Relaxed structures from a DFT study of these cases:
- an S vacancy with added 2 F near the interface of amorphous Al2O3 on monolayer MoS2
- an S vacancy near the interface of amorphous Al2O3 on monolayer MoS2

They can include metastable forms and reference structures, such as a clean host or a free molecule. Learned potentials proposed many of the starting structures, and made any amorphous part.

A periodic cell (Al60F2H8Mo16O94S31), relaxed in r2SCAN+rVV10:
211
Lattice="12.6898 0 0 0 10.9897 0 0 0 19.6064" pbc="T T T"
S 0.594 6.943 1.55
S 3.775 6.96 1.539
S 3.77 1.487 1.6
S 6.929 1.476 1.618
S 10.095 1.471 1.61
S 2.162 4.235 1.597
S 5.372 4.225 1.588
S 8.515 4.21 1.617
S 11.692 4.212 1.598
S 6.932 6.939 1.583
S 10.085 6.963 1.592
S 2.209 9.73 1.564
S 5.337 9.731 1.576
S 8.505 9.713 1.6
S 11.668 9.71 1.59
S 0.576 1.494 1.656
Mo 2.188 6.066 3.101
Mo 5.34 6.051 3.116
Mo 11.695 6.06 3.132
Mo 0.602 8.784 3.104
Mo 3.778 8.784 3.095
Mo 6.906 8.783 3.143
Mo 8.509 0.549 3.17
Mo 11.687 0.547 3.158
Mo 2.187 0.561 3.151
Mo 5.343 0.552 3.171
Mo 0.595 3.332 3.187
Mo 3.765 3.334 3.151
Mo 6.929 3.306 3.184
Mo 10.109 3.308 3.171
Mo 8.51 6.045 3.168
Mo 10.096 8.791 3.154
F 3.761 6.97 4.344
S 2.201 9.658 4.647
S 0.59 1.474 4.72
S 3.758 1.488 4.711
S 6.924 1.463 4.74
S 10.113 1.465 4.715
S 8.524 4.218 4.744
S 2.199 4.288 4.71
S 5.331 4.261 4.715
S 11.693 4.261 4.703
S 0.623 6.97 4.673
S 6.884 6.956 4.704
S 10.108 6.967 4.707
S 5.314 9.676 4.708
S 8.497 9.693 4.719
S 11.711 9.691 4.695
H 1.755 10.801 6.579
O 11.245 3.379 7.276
H 9.048 0.461 7.45
H 3.249 2.245 7.369
H 7.986 8.088 7.353
O 2.287 2.512 7.472
O 2.055 10.82 7.494
O 4.963 2.173 7.633
O 11.453 6.425 7.66
O 8.317 7.252 7.724
O 0.457 8.725 7.686
O 10.39 9.154 7.674
O 6.279 10.192 7.689
O 12.265 0.588 7.834
O 9.32 1.335 7.765
O 6.609 4.805 7.873
Al 11.046 1.863 8.004
O 3.786 4.853 8.03
O 0.891 5.149 7.999
F 3.911 9.239 8.016
Al 11.841 4.726 8.138
O 2.394 7.305 8.115
Al 0.561 6.952 8.209
Al 10.109 7.524 8.164
Al 2.158 9.098 8.192
Al 11.867 9.838 8.217
Al 5.722 0.731 8.332
Al 5.27 3.786 8.273
Al 1.282 1.246 8.392
Al 2.175 4.03 8.465
O 5.494 7.327 8.524
Al 6.98 6.314 8.585
Al 3.877 6.526 8.668
Al 5.551 9.169 8.991
O 6.973 1.474 9.327
O 0.564 2.695 9.306
Al 8.764 1.614 9.528
O 4.855 10.934 9.712
O 10.674 1.985 9.76
O 2.276 0.938 9.865
O 11.508 4.668 9.879
O 0.081 7.222 9.93
O 10.045 7.157 9.858
O 1.957 9.407 9.949
O 11.958 9.936 10.009
O 2.742 3.744 10.127
O 5.34 3.686 10.098
O 9.308 0.078 10.229
O 7.51 6.279 10.291
O 6.844 9.242 10.303
O 3.639 6.246 10.44
Al 3.285 10.563 10.45
Al 1.792 2.409 10.737
O 8.245 2.92 10.663
Al 11.851 3.053 10.702
Al 11.425 6.263 10.701
O 4.4 8.765 10.706
Al 11.059 0.268 10.829
Al 6.471 2.469 10.754
Al 0.448 8.747 10.825
Al 3.989 4.594 11.084
Al 8.16 10.1 11.081
Al 8.883 7.182 11.272
O 12.44 1.254 11.415
Al 3.343 7.628 11.533
Al 5.639 9.935 11.596
O 0.587 3.364 11.84
Al 6.777 5.759 11.782
O 9.18 8.857 11.797
O 7.022 0.19 11.973
O 10.126 6.146 12.039
O 10.656 3.481 12.135
O 1.672 7.97 12.054
O 3.954 10.636 12.149
Al 8.909 3.322 12.206
O 2.53 1.841 12.332
O 5.267 5.094 12.288
O 12.49 5.774 12.26
O 11.984 8.476 12.307
O 5.944 2.437 12.469
O 10.554 10.877 12.546
O 2.82 4.562 12.63
O 7.652 4.457 12.697
O 7.706 6.916 12.74
Al 0.647 1.728 12.912
Al 10.493 9.169 13.027
Al 0.963 4.568 13.107
Al 10.936 4.98 13.103
Al 0.387 7.257 13.126
O 6.131 9.08 13.103
O 8.765 1.901 13.202
O 3.935 7.272 13.239
Al 3.073 0.167 13.542
Al 7.026 1.311 13.516
O 1.299 0.165 13.697
Al 10.272 1.156 13.702
Al 3.095 2.906 13.682
Al 6.042 3.928 13.664
Al 3.328 5.762 13.982
O 11.94 1.673 14.128
Al 8.066 5.821 14.086
O 1.493 6.041 14.141
Al 4.804 8.57 14.081
O 1.395 3.052 14.233
O 9.578 4.834 14.29
O 12.131 4.484 14.364
O 4.299 4.03 14.461
O 9.408 8.731 14.458
O 3.7 1.456 14.604
O 6.886 0.005 14.745
O 11.997 7.258 14.668
Al 7.406 9.233 14.693
O 3.557 9.735 14.688
O 6.776 2.687 14.767
O 6.507 5.356 14.8
O 11.649 9.868 14.909
Al 0.198 0.096 15.054
O 9.728 0.547 15.221
Al 12.544 2.96 15.432
O 5.918 8.373 15.424
Al 12.661 5.763 15.699
O 8.425 6.656 15.699
Al 10.077 7.25 15.749
O 3.582 6.001 15.783
Al 9.85 4.45 16.035
Al 12.473 8.511 15.961
Al 9.964 9.908 16.003
Al 4.379 4.474 16.221
O 1.092 9.761 16.16
O 0.46 1.398 16.268
Al 4.038 1.569 16.338
O 10.754 2.935 16.269
Al 2.846 9.698 16.299
O 10.927 5.788 16.415
O 8.174 9.715 16.388
Al 6.957 2.853 16.538
Al 7.011 0.126 16.586
O 0.597 4.251 16.55
Al 7.041 5.62 16.571
O 0.888 7.137 16.618
Al 9.795 1.51 16.683
O 5.681 1.425 16.848
O 3.309 3.148 16.785
O 8.272 4.227 16.762
O 10.837 8.473 16.771
O 5.855 4.199 17.036
O 2.995 0.314 17.121
O 8.097 1.544 17.111
Al 2.576 6.765 17.067
Al 5.498 8.21 17.113
O 3.574 8.311 17.173
O 10.501 0.11 17.503
Al 1.94 3.948 17.621
O 6.251 6.786 17.625
O 5.889 9.911 17.647
Al 1.356 0.863 17.655
H 11.259 10.975 18.092
O 2.584 5.441 18.188
H 5.252 10.407 18.173
O 1.532 2.446 18.557
H 0.511 9.926 18.735
O 0.455 10.883 18.771
H 1.036 2.441 19.39

A periodic cell (Al60F2H8Mo16O94S31), relaxed in r2SCAN+rVV10:
211
Lattice="12.6898 0 0 0 10.9897 0 0 0 19.6064" pbc="T T T"
S 3.553 7.141 1.435
S 9.895 1.644 1.521
S 3.551 1.661 1.52
S 6.714 1.652 1.511
S 1.936 4.401 1.518
S 5.149 4.406 1.487
S 8.307 4.388 1.509
S 11.488 4.386 1.516
S 0.378 7.126 1.466
S 6.716 7.117 1.482
S 9.886 7.144 1.5
S 1.998 9.909 1.496
S 5.116 9.903 1.487
S 8.3 9.885 1.501
S 11.464 9.891 1.518
S 0.36 1.666 1.592
Mo 1.971 6.24 3.005
Mo 5.123 6.23 3.019
Mo 11.486 6.232 3.049
Mo 0.396 8.963 3.033
Mo 3.551 8.959 3.013
Mo 6.699 8.957 3.044
Mo 1.974 0.733 3.086
Mo 5.132 0.732 3.072
Mo 8.294 0.726 3.065
Mo 11.476 0.722 3.091
Mo 0.378 3.504 3.119
Mo 3.555 3.513 3.064
Mo 6.713 3.486 3.072
Mo 9.895 3.487 3.074
Mo 8.299 6.223 3.059
Mo 9.887 8.97 3.069
F 3.522 7.155 4.193
S 6.713 1.648 4.632
S 9.882 1.648 4.62
S 3.559 1.667 4.625
S 5.127 4.443 4.617
S 8.302 4.399 4.634
S 11.467 4.434 4.628
S 1.993 4.466 4.63
S 0.418 7.141 4.592
S 6.679 7.131 4.601
S 9.896 7.141 4.613
S 1.988 9.84 4.592
S 5.105 9.852 4.604
S 8.283 9.873 4.62
S 11.498 9.863 4.623
S 0.383 1.647 4.659
F 4.382 6.72 6.433
H 8.301 6.93 6.757
H 9 1.534 6.975
O 11.491 3.349 7.241
H 3.289 10.918 7.348
H 3.297 2.227 7.384
O 2.312 2.471 7.449
O 2.351 10.713 7.492
O 11.601 6.393 7.669
O 8.525 6.805 7.688
O 10.446 9.044 7.667
O 9.499 1.455 7.789
O 4.839 1.997 7.758
O 0.511 8.728 7.753
O 12.4 0.517 7.851
O 6.659 4.566 7.931
O 3.865 4.676 8.044
O 1.048 5.176 8.047
Al 11.251 1.886 8.072
Al 12.001 4.705 8.14
Al 4.068 6.446 8.102
O 5.058 9.996 8.149
O 2.568 7.435 8.176
Al 10.21 7.419 8.169
Al 11.871 9.793 8.243
Al 0.675 6.953 8.255
Al 2.14 9.127 8.298
Al 1.386 1.185 8.355
Al 5.297 3.598 8.384
Al 2.258 3.976 8.492
Al 5.489 0.629 8.639
Al 7.127 6.049 8.619
O 5.701 7.152 8.598
O 7.043 1.208 9.164
O 0.6 2.622 9.301
Al 5.627 8.771 9.264
Al 8.781 1.489 9.471
O 2.388 0.931 9.83
O 10.766 1.905 9.805
O 11.598 4.628 9.871
O 10.117 7.113 9.875
O 0.16 7.202 9.959
O 2.026 9.457 10.037
O 12.003 9.884 10.031
O 5.37 3.442 10.179
O 2.76 3.708 10.16
O 9.399 10.977 10.191
O 7.632 6.165 10.313
O 6.915 9.293 10.332
O 5.004 0.478 10.412
O 3.797 6.213 10.408
O 4.452 8.848 10.635
Al 3.341 10.638 10.63
Al 1.827 2.358 10.749
O 8.163 2.655 10.682
Al 11.905 3.016 10.723
Al 11.507 6.219 10.716
Al 11.133 0.237 10.841
Al 6.347 2.011 10.842
Al 0.507 8.725 10.873
Al 4.065 4.565 11.052
Al 8.276 10.072 11.133
Al 8.965 7.119 11.306
O 12.556 1.165 11.439
Al 3.421 7.568 11.46
Al 5.701 10.07 11.67
Al 6.855 5.642 11.788
O 9.249 8.798 11.839
O 0.629 3.307 11.86
O 7.152 0.233 11.988
O 1.75 7.907 12.043
Al 8.912 3.194 12.137
O 10.664 3.433 12.103
O 10.212 6.107 12.058
O 2.59 1.752 12.329
O 5.34 5.007 12.305
O 12.56 5.721 12.265
O 12.066 8.452 12.347
O 3.907 10.38 12.342
O 5.95 2.326 12.601
O 2.888 4.5 12.644
O 10.585 10.849 12.552
O 7.735 4.369 12.711
O 7.755 6.842 12.737
Al 0.723 1.667 12.941
Al 1.04 4.517 13.113
Al 10.978 4.909 13.11
Al 0.468 7.2 13.131
O 6.204 9.11 13.104
Al 10.575 9.142 13.078
O 4.02 7.25 13.202
O 8.833 1.876 13.272
Al 7.111 1.307 13.624
Al 3.094 0.061 13.695
Al 10.328 1.113 13.736
Al 3.177 2.842 13.673
Al 6.097 3.861 13.69
O 1.337 0.108 13.761
Al 3.415 5.729 13.958
O 11.993 1.629 14.143
Al 8.126 5.764 14.098
O 1.565 5.997 14.142
Al 4.85 8.569 14.057
O 1.465 2.987 14.233
O 9.653 4.82 14.328
O 12.195 4.429 14.362
O 4.363 3.967 14.484
O 9.45 8.706 14.487
O 3.739 1.399 14.659
O 12.054 7.207 14.677
Al 7.47 9.195 14.735
O 6.865 2.668 14.843
O 6.571 5.304 14.813
O 3.601 9.664 14.813
O 6.949 10.959 14.795
O 11.699 9.809 14.903
Al 0.224 0.055 15.099
O 9.789 0.494 15.254
Al 12.604 2.92 15.436
O 5.966 8.335 15.411
Al 0.032 5.717 15.699
O 8.479 6.621 15.712
O 3.656 5.97 15.774
Al 10.139 7.192 15.76
Al 12.528 8.457 15.975
Al 10.006 9.857 16.043
Al 9.91 4.41 16.066
Al 4.44 4.435 16.229
O 1.117 9.73 16.231
O 0.5 1.367 16.29
O 10.809 2.89 16.287
Al 4.09 1.527 16.391
O 10.998 5.742 16.442
Al 2.874 9.646 16.404
O 8.223 9.672 16.436
O 0.662 4.211 16.548
Al 7.062 0.088 16.637
Al 7.02 2.826 16.604
Al 7.101 5.585 16.584
O 0.956 7.093 16.616
Al 9.851 1.467 16.712
O 3.372 3.111 16.817
O 8.337 4.2 16.812
O 10.894 8.422 16.784
O 5.735 1.389 16.9
O 5.909 4.173 17.068
Al 2.643 6.716 17.065
Al 5.545 8.166 17.106
O 3.031 0.281 17.189
O 8.157 1.503 17.16
O 3.625 8.256 17.238
O 10.556 0.063 17.531
Al 1.999 3.913 17.626
O 6.313 6.756 17.63
Al 1.386 0.845 17.685
O 5.93 9.863 17.66
H 11.327 10.948 18.111
O 2.651 5.401 18.189
H 5.3 10.343 18.208
O 1.566 2.43 18.573
H 0.481 9.935 18.739
O 0.43 10.892 18.782
H 0.983 2.454 19.351

A periodic cell (Al60F2H8Mo16O94S31, charge -1, net moment 1 μB), relaxed in r2SCAN+rVV10:
211
Lattice="12.6898 0 0 0 10.9897 0 0 0 19.6064" pbc="T T T"
S 3.54 7.127 1.442
S 1.93 9.895 1.448
S 5.167 9.902 1.423
S 3.539 1.632 1.487
S 6.72 1.638 1.486
S 9.882 1.624 1.51
S 1.92 4.373 1.502
S 5.135 4.38 1.476
S 8.295 4.37 1.502
S 11.468 4.369 1.507
S 0.366 7.097 1.474
S 6.698 7.086 1.488
S 9.871 7.119 1.504
S 8.299 9.858 1.494
S 11.443 9.861 1.516
S 0.33 1.644 1.567
Mo 3.554 9.008 2.901
Mo 1.949 0.709 3.046
Mo 5.134 0.709 3.029
Mo 3.539 3.471 3.04
Mo 1.964 6.194 3.01
Mo 5.097 6.188 3.026
Mo 11.474 6.206 3.05
Mo 0.371 8.934 3.035
Mo 6.699 8.934 3.033
Mo 8.285 0.703 3.051
Mo 11.46 0.698 3.08
Mo 0.358 3.471 3.098
Mo 6.703 3.457 3.058
Mo 9.879 3.464 3.065
Mo 8.282 6.197 3.059
Mo 9.874 8.949 3.068
F 3.501 6.879 4.255
S 2.002 9.805 4.549
S 0.374 1.614 4.638
S 3.547 1.621 4.586
S 6.697 1.616 4.612
S 9.868 1.624 4.61
S 1.972 4.405 4.614
S 5.111 4.391 4.606
S 8.285 4.37 4.626
S 11.456 4.404 4.616
S 0.411 7.115 4.592
S 6.66 7.112 4.596
S 9.88 7.116 4.612
S 5.083 9.822 4.562
S 11.484 9.844 4.62
S 8.271 9.855 4.612
F 4.441 6.785 6.487
H 8.329 6.894 6.756
H 9.007 1.498 6.965
O 11.492 3.363 7.262
H 3.258 10.952 7.277
H 3.297 2.243 7.383
O 2.315 2.489 7.463
O 2.341 10.735 7.502
O 11.609 6.409 7.688
O 8.537 6.808 7.696
O 10.448 9.061 7.696
O 9.495 1.459 7.789
O 4.839 2.011 7.773
O 0.52 8.742 7.771
O 12.4 0.531 7.868
O 6.676 4.569 7.956
Al 11.242 1.893 8.068
O 3.878 4.698 8.056
Al 12.007 4.72 8.149
O 1.054 5.191 8.063
Al 4.083 6.467 8.125
O 2.574 7.446 8.195
Al 10.216 7.432 8.178
O 5.058 10 8.171
Al 0.683 6.968 8.264
Al 2.155 9.142 8.297
Al 11.88 9.807 8.252
Al 1.386 1.203 8.363
Al 5.304 3.611 8.389
Al 2.271 3.997 8.493
Al 5.488 0.638 8.64
Al 7.144 6.056 8.631
O 5.719 7.154 8.649
O 7.043 1.214 9.17
O 0.605 2.635 9.318
Al 5.64 8.781 9.28
Al 8.78 1.498 9.47
O 2.389 0.946 9.841
O 10.762 1.918 9.805
O 11.604 4.642 9.882
O 10.124 7.127 9.886
O 0.169 7.215 9.973
O 2.039 9.468 10.042
O 12.012 9.899 10.043
O 5.372 3.456 10.188
O 2.766 3.727 10.164
O 9.4 10.989 10.198
O 7.653 6.17 10.325
O 6.926 9.306 10.347
O 5.01 0.494 10.42
O 3.798 6.228 10.422
Al 3.348 10.653 10.631
O 8.163 2.664 10.684
Al 11.911 3.024 10.722
Al 11.514 6.232 10.724
O 4.465 8.861 10.65
Al 11.133 0.25 10.844
Al 6.346 2.022 10.845
Al 1.836 2.378 10.752
Al 0.515 8.74 10.88
Al 4.071 4.579 11.059
Al 8.286 10.084 11.149
Al 8.975 7.133 11.318
O 12.547 1.186 11.443
Al 3.425 7.586 11.468
Al 5.706 10.083 11.677
Al 6.863 5.653 11.794
O 0.633 3.322 11.866
O 9.259 8.811 11.853
O 7.157 0.244 11.999
Al 8.916 3.205 12.136
O 10.667 3.446 12.104
O 10.22 6.12 12.07
O 1.756 7.924 12.054
O 2.597 1.772 12.333
O 5.345 5.022 12.313
O 12.566 5.734 12.273
O 3.912 10.399 12.344
O 12.073 8.467 12.359
O 5.951 2.338 12.606
O 2.895 4.511 12.649
O 10.584 10.863 12.555
O 7.739 4.378 12.714
O 7.761 6.853 12.745
Al 0.722 1.685 12.941
Al 1.045 4.531 13.12
Al 10.983 4.918 13.115
Al 0.473 7.213 13.14
O 6.21 9.121 13.108
Al 10.587 9.161 13.101
O 4.026 7.266 13.207
O 8.834 1.89 13.272
Al 7.114 1.319 13.628
O 1.337 0.122 13.743
Al 3.096 0.075 13.695
Al 10.328 1.127 13.739
Al 3.18 2.855 13.682
Al 6.098 3.872 13.7
Al 3.424 5.742 13.96
O 11.992 1.644 14.139
Al 8.132 5.772 14.103
O 1.572 6.01 14.145
Al 4.857 8.582 14.062
O 1.467 3 14.238
O 9.656 4.824 14.333
O 12.198 4.439 14.368
O 4.363 3.979 14.496
O 9.443 8.712 14.493
O 3.737 1.41 14.665
O 12.055 7.211 14.685
Al 7.473 9.206 14.74
O 6.868 2.678 14.847
O 6.577 5.313 14.811
O 3.618 9.686 14.814
O 6.944 10.97 14.798
O 11.685 9.817 14.892
Al 0.233 0.044 15.089
O 9.779 0.504 15.25
Al 12.603 2.922 15.439
O 5.97 8.345 15.415
Al 0.026 5.721 15.713
O 8.48 6.624 15.717
O 3.663 5.991 15.767
Al 10.137 7.198 15.766
Al 12.529 8.46 15.987
Al 9.905 4.413 16.073
Al 10.002 9.867 16.051
O 1.135 9.71 16.152
O 0.499 1.363 16.277
O 10.804 2.892 16.29
Al 4.418 4.448 16.251
Al 4.083 1.529 16.4
O 10.993 5.745 16.448
Al 2.877 9.654 16.399
O 8.218 9.682 16.436
Al 7.055 0.095 16.642
Al 7.013 2.83 16.609
O 0.656 4.212 16.556
Al 7.095 5.587 16.584
O 0.95 7.088 16.629
Al 9.849 1.465 16.718
O 3.36 3.109 16.818
O 8.331 4.204 16.814
O 10.891 8.429 16.781
O 5.731 1.398 16.9
O 5.901 4.178 17.062
Al 2.644 6.727 17.061
Al 5.54 8.171 17.109
O 3.012 0.286 17.19
O 8.152 1.508 17.161
O 3.623 8.264 17.231
O 10.544 0.052 17.523
Al 1.993 3.916 17.638
O 6.304 6.758 17.622
Al 1.374 0.863 17.686
O 5.922 9.867 17.652
H 11.342 10.902 18.07
O 2.687 5.395 18.159
H 5.366 10.309 18.303
O 1.556 2.437 18.574
O 0.32 10.884 18.642
H 0.594 10.122 19.154
H 0.994 2.446 19.369

A periodic cell (Al60F2H8Mo16O94S31, charge -4), relaxed in r2SCAN+rVV10:
211
Lattice="12.6898 0 0 0 10.9897 0 0 0 19.6064" pbc="T T T"
S 5.163 4.525 1.438
S 3.547 7.271 1.354
S 5.172 10.075 1.436
S 3.574 1.794 1.493
S 6.747 1.797 1.495
S 9.922 1.794 1.524
S 8.322 4.549 1.512
S 11.49 4.54 1.524
S 1.938 4.582 1.532
S 6.718 7.284 1.478
S 9.881 7.307 1.5
S 8.348 10.046 1.492
S 11.5 10.023 1.542
S 0.376 1.812 1.594
S 0.432 7.235 1.565
S 2.059 9.976 1.563
Mo 5.033 6.357 2.946
Mo 5.157 0.88 3.044
Mo 3.583 3.64 3.03
Mo 6.728 3.628 3.044
Mo 8.294 6.385 3.049
Mo 3.795 8.983 2.986
Mo 6.73 9.167 3.025
Mo 2.002 0.883 3.056
Mo 8.323 0.874 3.059
Mo 11.498 0.862 3.101
Mo 0.367 3.648 3.115
Mo 9.903 3.634 3.077
Mo 2.122 6.431 3.088
Mo 11.437 6.366 3.063
Mo 0.38 9.082 3.087
Mo 9.911 9.128 3.082
S 2.102 9.943 4.516
S 3.583 1.804 4.59
S 6.728 1.798 4.614
S 9.9 1.794 4.624
S 2.035 4.581 4.64
S 5.108 4.601 4.593
S 8.292 4.558 4.614
S 11.468 4.574 4.631
S 0.399 7.237 4.604
S 6.609 7.297 4.571
S 9.859 7.301 4.635
S 5.185 10.006 4.648
S 8.305 10.037 4.619
S 0.419 1.782 4.65
F 3.121 7.394 4.73
S 11.51 10.018 4.654
H 2.06 10.68 6.542
H 8.203 7.131 6.782
H 8.876 1.167 7.025
O 11.409 3.296 7.282
H 3.284 2.131 7.378
O 2.325 2.409 7.51
O 2.136 10.712 7.518
O 11.549 6.338 7.713
O 8.449 6.888 7.691
O 9.394 1.372 7.808
O 4.919 2.003 7.781
O 0.523 8.641 7.774
O 10.446 9.03 7.761
O 12.318 0.492 7.889
O 6.25 10.074 7.884
Al 11.128 1.8 7.995
O 6.683 4.566 7.973
Al 11.937 4.646 8.146
O 3.861 4.721 8.085
O 0.982 5.075 8.09
Al 0.631 6.873 8.233
O 2.475 7.225 8.167
Al 10.166 7.397 8.158
Al 2.225 9.014 8.221
F 3.981 9.196 8.22
Al 11.912 9.743 8.24
Al 5.307 3.609 8.347
Al 1.333 1.136 8.378
Al 5.725 0.602 8.48
Al 2.245 3.922 8.477
O 5.593 7.131 8.538
Al 7.076 6.09 8.593
Al 3.94 6.395 8.667
Al 5.687 8.901 9.044
O 7.051 1.4 9.313
O 0.619 2.587 9.353
Al 8.821 1.527 9.531
O 10.743 1.884 9.773
O 2.305 0.823 9.882
O 11.566 4.574 9.897
O 10.075 7.047 9.872
O 0.134 7.13 9.975
O 2.035 9.297 10.008
O 4.968 0.101 10.075
O 12.023 9.85 10.054
O 5.394 3.546 10.19
O 2.796 3.643 10.153
O 7.566 6.165 10.314
O 9.373 10.988 10.258
O 6.938 9.137 10.37
O 3.725 6.158 10.461
Al 3.338 10.49 10.486
O 4.526 8.689 10.64
O 8.282 2.778 10.724
Al 11.922 2.958 10.704
Al 11.473 6.169 10.706
Al 11.119 0.191 10.842
Al 1.851 2.304 10.752
Al 6.497 2.256 10.817
Al 0.507 8.658 10.852
Al 4.05 4.489 11.105
Al 8.24 10.021 11.12
Al 8.935 7.098 11.292
O 12.49 1.169 11.458
Al 3.416 7.593 11.494
Al 5.688 9.94 11.566
Al 6.827 5.644 11.803
O 9.258 8.77 11.834
O 0.65 3.275 11.871
O 7.107 0.177 11.974
O 10.713 3.401 12.148
O 10.19 6.069 12.07
O 1.742 7.868 12.066
Al 8.966 3.232 12.231
O 3.901 10.376 12.222
O 12.551 5.682 12.293
O 2.601 1.74 12.357
O 5.306 5.019 12.35
O 12.065 8.398 12.363
O 5.968 2.346 12.548
O 2.898 4.449 12.635
O 10.604 10.798 12.576
O 7.708 4.364 12.719
O 7.753 6.827 12.746
Al 0.702 1.655 12.942
Al 1.048 4.483 13.132
Al 11.007 4.891 13.123
O 6.201 9.076 13.1
Al 10.572 9.089 13.069
Al 0.479 7.16 13.154
O 4.03 7.235 13.18
O 8.831 1.836 13.262
Al 3.103 0.067 13.582
Al 7.09 1.258 13.572
O 1.334 0.088 13.715
Al 10.332 1.072 13.739
Al 3.17 2.821 13.724
Al 6.063 3.85 13.741
Al 3.485 5.684 13.935
Al 8.132 5.731 14.091
O 1.606 5.947 14.133
Al 4.864 8.534 14.059
O 11.988 1.608 14.152
O 1.457 2.959 14.258
O 9.643 4.738 14.307
O 12.202 4.4 14.398
O 4.318 3.97 14.546
O 9.47 8.631 14.481
O 3.775 1.354 14.612
O 12.102 7.163 14.706
Al 7.462 9.177 14.71
O 3.629 9.668 14.738
O 6.839 2.617 14.812
O 6.577 5.284 14.792
O 6.955 10.934 14.78
O 11.684 9.782 14.938
Al 0.266 10.965 15.089
O 9.782 0.469 15.254
O 5.976 8.337 15.42
Al 12.593 2.86 15.463
Al 0.017 5.662 15.743
O 3.758 6.078 15.67
O 8.48 6.553 15.711
Al 10.112 7.168 15.784
Al 12.541 8.404 16.012
Al 10.036 9.831 16.042
Al 9.875 4.363 16.065
O 1.179 9.606 16.055
O 0.511 1.292 16.285
O 10.792 2.852 16.298
Al 2.907 9.626 16.341
Al 4.093 1.458 16.357
Al 4.263 4.49 16.428
O 10.968 5.699 16.428
O 8.241 9.635 16.396
Al 7.064 0.039 16.637
Al 6.967 2.767 16.585
O 0.639 4.154 16.6
Al 7.046 5.512 16.563
Al 9.845 1.417 16.733
O 0.967 6.999 16.668
O 3.306 2.977 16.77
O 8.29 4.139 16.777
O 10.895 8.374 16.791
O 5.735 1.333 16.863
O 5.846 4.117 17.012
Al 2.7 6.717 16.966
O 3.015 0.232 17.131
O 8.143 1.462 17.14
Al 5.55 8.136 17.117
O 3.641 8.248 17.189
O 10.567 0.006 17.509
Al 1.99 3.791 17.648
O 6.269 6.689 17.582
Al 1.397 0.799 17.711
O 5.959 9.811 17.671
O 2.976 5.216 17.837
H 11.319 10.825 18.11
H 5.594 10.155 18.502
O 1.545 2.36 18.597
O 0.4 10.685 18.556
H 0.675 10.264 19.381
H 1.063 2.343 19.467
